RPBE//rev-vdW-DF2 predicts that C2H4(a) → 2 CH2(a) over the Hf/N-terminated HfN(100) facet has an activation barrier from the adsorbed reactant of 1.77 eV and an energy of the transition state relative to the gas-phase reactant of 1.24 eV.

optB88-vdW//rev-vdW-DF2 predicts that *CNH → *CN + *H on the Al/Ru-terminated RuAl(110) facet (remark: the same calculation in rev-vdW-DF2 missed its lab check) has an activation barrier from the adsorbed reactant of 0.61 eV.

optB88-vdW//rev-vdW-DF2 gives the reaction Rh(acac)(cod)* → Rh(cyclo[CCH2CH2CHCHCH2CH2CH])(acac)* + H* on Rh(211) precovered with 1.1 acac per nm² (1.78 nm² cell, acac: acetylacetonate, cod: 1,5-cyclooctadiene) (remark: the same calculation in rev-vdW-DF2 missed its lab check on clean surfaces' barriers) an activation barrier from the adsorbed reactant of 0.30 eV and an energy of the transition state relative to the gas-phase reactant of -3.26 eV.

rev-vdW-DF2 predicts that the reaction SiCl4* → SiCl3* + Cl* on Ni/Si-terminated NiSi(111) precovered with 1.9 (Cp) per nm² (1.54 nm² cell) (remark: this method missed its lab check on clean surfaces' barriers; the saddle is mainly another motion than the bond's breaking) has an activation barrier from the adsorbed reactant of 0.42 eV and an energy of the transition state relative to the gas-phase reactant of -0.08 eV.

rev-vdW-DF2 gives the reaction Si3H8* → SiH3SiH2SiH2* + H* on Si-terminated CoSi2(111) precovered with 9.0 Cl per nm² (1.12 nm² cell) (remark: this method missed its lab check on clean surfaces' barriers; the surface itself rearranges; the layer rearranges into a higher form than its reference, and a lower one may exist; may include a further rebuilding of the surface; a lower path may have been missed) an activation barrier from the adsorbed reactant of 1.98 eV, a reverse activation barrier from the separately adsorbed products of 1.54 eV and an energy of the transition state relative to the gas-phase reactant of 1.61 eV.

RPBE//rev-vdW-DF2 predicts that the dissociation of adsorbed cyclo[CH(SiCl2)CHCHCHCH] into adsorbed cyclo[CH(SiCl)CHCHCHCH] and adsorbed Cl on the Si-terminated (210) surface of HfSi (cell axes ordered b < c < a) has an activation barrier from the adsorbed reactant of 0.04 eV.

r²SCAN+rVV10//rev-vdW-DF2 gives the reaction Ti(N(CH3)2)2Cl2* → Ti(N(CH3)2)Cl2* + N(CH3)2* on Si-terminated C54-TiSi2(111) precovered with 5.1 I per nm² (1.36 nm² cell) (remark: the same calculation in rev-vdW-DF2 missed its lab check on clean surfaces' barriers; the surface itself rearranges; only an estimate, as no saddle converged) an activation barrier from the adsorbed reactant of 0.87 eV.

r²SCAN+rVV10//rev-vdW-DF2 gives the reaction Ir(acac)3* → Ir(acac)2* + acac* on Ir(211) precovered with 5.5 NH per nm² (1.82 nm² cell, acac: acetylacetonate) (remark: the same calculation in rev-vdW-DF2 missed its lab check on clean surfaces' barriers; the layer rearranges into a higher form than its reference, and a lower one may exist; the search may have missed a lower arrangement of the layer; DFT didn't follow the whole path) an activation barrier from the adsorbed reactant of 2.15 eV and an energy of the transition state relative to the gas-phase reactant of 0.12 eV.